Simulation summary

Ca3YPt4 (I4/mmm, #139), +0.75% uniaxial strain along [001]
functional: PBEsol
average DOS within approximately ±0.2 eV of the Fermi level: 0.312 states/eV per atom
energy relative to the unstrained structure: 0.298 meV atom⁻¹
σ (uniaxial, tension positive): 0.665 GPa

Zr5Ir4Co (P4/mmm, #123)
functional: r2SCAN
average DOS within approximately ±0.2 eV of the Fermi level: 0.731 states/eV per atom
spin polarisation in the vicinity of the Fermi level: 3.38 %
max. atomic spin moment m_s: 1.444 μ_B

Hf2Ir2Co2InZn (P-4m2, #115)
functional: r2SCAN
average DOS within approximately ±0.2 eV of the Fermi level: 0.297 states/eV per atom
spin polarisation in the vicinity of the Fermi level: 35.04 %
max. atomic spin moment m_s: 1.410 μ_B

Ti3CrB4 (R-3m, #166)
functional: r2SCAN
average DOS within approximately ±0.2 eV of the Fermi level: 0.394 states/eV per atom

GdCoPb5 (P4/mmm, #123)
functional: HISS
average DOS within approximately ±0.2 eV of the Fermi level: 0.405 states/eV per atom
spin polarisation in the vicinity of the Fermi level: -0.45 %
max. atomic spin moment m_s: 7.199 μ_B

Zn5Cu (P4/mmm, #123), on the lattice of Ag5Cu
functional: PBEsol+SOC
average DOS within approximately ±0.2 eV of the Fermi level: 0.359 states/eV per atom

AlTe (Fm-3m, #225), on the lattice of InTe
functional: BEEF-vdW
average DOS within approximately ±0.2 eV of the Fermi level: 0.610 states/eV per atom
mean Fermi velocity ⟨v_F⟩: 7.427 10⁵ m/s

ScNbCo4 (F-43m)
functional: PBEsol
average DOS within approximately ±0.2 eV of the Fermi level: 1.272 states/eV per atom

Mn3Fe2Ni2 (Imm2, #44), at 15 GPa
functional: r2SCAN
remark: doubtful
average DOS within approximately ±0.2 eV of the Fermi level: 0.865 states/eV per atom
spin polarisation in the vicinity of the Fermi level: -3.58 %
max. atomic spin moment m_s: 2.700 μ_B

RhPb2 (Fm-3m, #225)
functional: r2SCAN
average DOS within approximately ±0.2 eV of the Fermi level: 0.487 states/eV per atom
mean Fermi velocity ⟨v_F⟩: 7.678 10⁵ m/s
modulus of rigidity (Hill average): 23.89 GPa
aggregate Young's modulus Y (VRH): 65.53 GPa
elastic tensor component C11: 130.5 GPa
elastic tensor component C12: 62.46 GPa

Hf2In2C (R-3m, #166), +3% biaxial strain in the (0001) plane, other dimensions held
functional: r²SCAN+SOC
average DOS within approximately ±0.2 eV of the Fermi level: 0.332 states/eV per atom

CTi2 (P-3m1, #164)
functional: r²SCAN+rVV10
average DOS within approximately ±0.2 eV of the Fermi level: 0.709 states/eV per atom
mean Fermi velocity ⟨v_F⟩: 2.720 10⁵ m/s

NiAs-type VS, at 10 GPa
functional: HSEsol
average DOS within approximately ±0.2 eV of the Fermi level: 0.530 states/eV per atom
mean Fermi velocity ⟨v_F⟩: 5.345 10⁵ m/s

VSe (P63/mmc), +1% biaxial strain in the (0001) plane
functional: r2SCAN
remark: not the ground state; doubtful: the average over energy may be far from the value at the Fermi level itself, and can even change the other way
average DOS within approximately ±0.2 eV of the Fermi level: 0.092 states/eV per atom

W4GeC2As (P-6m2, #187)
functional: r2SCAN
average DOS within approximately ±0.2 eV of the Fermi level: 0.459 states/eV per atom

VHfTaTe6 (R3, #146)
functional: r²SCAN+D3(BJ)
average DOS within approximately ±0.2 eV of the Fermi level: 0.385 states/eV per atom
spin polarisation in the vicinity of the Fermi level: 35.96 %
max. atomic spin moment m_s: 2.023 μ_B